{"compound": "amorphous Si48Y36Al16 oxide", "method": "r2SCAN+rVV10", "remark": "a learned potential made the glass; this method failed its lab check; its conductivities tend to be low", "Allen-Feldman thermal conductivity at 100 K [W m⁻¹ K⁻¹]": 0.414, "Allen-Feldman thermal conductivity at 150 K [W m⁻¹ K⁻¹]": 0.568, "Allen-Feldman thermal conductivity at 200 K [W m⁻¹ K⁻¹]": 0.673, "Allen-Feldman thermal conductivity at 250 K [W m⁻¹ K⁻¹]": 0.746, "Allen-Feldman thermal conductivity at 400 K [W m⁻¹ K⁻¹]": 0.872, "Allen-Feldman thermal conductivity at 500 K [W m⁻¹ K⁻¹]": 0.916}
{"compound": "an amorphous solid of 10.0% Ga, 25.0% Ge, 65.0% Se by atoms", "method": "r2SCAN+rVV10", "remark": "a learned potential made the glass; this method failed its lab check; its conductivities tend to be low", "Allen-Feldman thermal conductivity at 100 K [W m⁻¹ K⁻¹]": 0.139, "Allen-Feldman thermal conductivity at 150 K [W m⁻¹ K⁻¹]": 0.150, "Allen-Feldman thermal conductivity at 200 K [W m⁻¹ K⁻¹]": 0.156, "Allen-Feldman thermal conductivity at 250 K [W m⁻¹ K⁻¹]": 0.158, "Allen-Feldman thermal conductivity at 400 K [W m⁻¹ K⁻¹]": 0.162, "Allen-Feldman thermal conductivity at 500 K [W m⁻¹ K⁻¹]": 0.162}